With DFT (PBE), we obtain for Al₂AsBi (space group P3m1, no. 156) a ρ of 4.996 g/cm³, a mean nearest-neighbor separation of 2.568 Å, a lattice parameter along the a axis of 4.282 Å, a c-axis lattice parameter of 7.074 Å and a ⟨d⟩ from the Bi site to its 4 NNs of 2.716 Å.

Calculations on BiSbS₃ (space group C2/m, no. 12) with PBE+D3(BJ) yield a ρ of 5.822 g/cm³, a mean nearest-neighbor separation of 2.573 Å, a lattice parameter along the a axis of 14.22 Å, a b lattice parameter of 3.854 Å, a c-axis lattice parameter of 8.917 Å and an angle between the a and c axes of the conventional cell of 94.83 degrees.

With DFT (PBEsol), we obtain for TaTi₂RuSi₄ (space group Pmmm, no. 47) a ρ of 7.166 g/cm³, a mean nearest-neighbor separation of 2.512 Å, a lattice parameter along the a axis of 3.677 Å, a b lattice parameter of 4.405 Å, a c-axis lattice parameter of 7.011 Å and a ⟨d⟩ from the Ru site to its 12 NNs of 2.705 Å.

With r2SCAN meta-GGA, we obtain for hcp rhenium (space group P6₃/mmc, no. 194) a ρ of 21.03 g/cm³, a mean nearest-neighbor separation of 2.743 Å, a lattice parameter along the a axis of 2.756 Å, a c-axis lattice parameter of 4.469 Å and a ⟨d⟩ from the Re site to its 12 NNs of 2.750 Å. Measurements on it find a density of 20.8 g/cm³ (298 K) and a = 2.76, c = 4.45 Å.